DFT results

| compound | space group | case | functional | remark | result |
|---|---|---|---|---|---|
| BaZn2O3 | Immm | - | vdW-DF3-opt2 | - | atomic volume 13.3 Å^3/atom |
| ErCdGa | P-62m | - | r²SCAN, for the best-conducting or the mean polarisation | above a zero of ε1 at 0.31 eV that is too damped to count | energy ħω_pl of the lowest plasma resonance (highest-conductivity or mean polarisation) 12.42 eV |
| Mn6Si2B | P-62m | - | r²SCAN | - | maximum on-site magnetic moment 2.65 μ_B; μ_0M 1.50 T |
| MnNi6As (100) surface | Fm-3m | - | r²SCAN+rVV10 | - | specific surface energy 2.42 J/m^2 |
| Sr2TmBiO6 | P21/c | start: r²SCAN | G₀W₀@r²SCAN | 4f levels left out | G0W0-corrected r2SCAN minimum direct band gap 4.77 eV; difference between the direct and fundamental band gaps (G0W0 from r2SCAN) 0.17 eV |
| Li3MgZn | R3m | - | r²SCAN | - | theoretical density 2.13 g/cc; formation energy ΔE_cp relative to the most competing phases 29 meV per atom; atomisation energy per atom 1.66 eV/atom; N(E_F) 0.35 per eV per atom |
| AgCuZnSiTe4 | I-4 | temperature: 300 | r²SCAN | - | r2SCAN phonon thermal conductivity κ_ph in the direction of best heat conduction at 300 K 3.28 W/(m K); lattice contribution to the thermal conductivity at 300 K (directional average, single isotope per element, r2SCAN + BTE) 3.22 W/(m K); fractional four-phonon contribution to the inverse lifetime of heat-carrying phonons at 300 K from Boltzmann transport theory at the r2SCAN level 18.1 %; Λ_50 at 300 K (phonon BTE, r2SCAN) 98.8 nm; phononic thermal conductivity κ_ph parallel to the crystallographic a axis at 300 K from the BTE at the r2SCAN level 3.28 W/(m K); lattice thermal conductivity along the b axis at 300 K (BTE, r2SCAN) 3.28 W/(m K) |
| CeHf3O8 | P1 | - | r²SCAN | - | r2SCAN Boltzmann-transport lattice thermal conductivity κ_l along the best-conducting direction at 300 K 5.55 W/(m K) |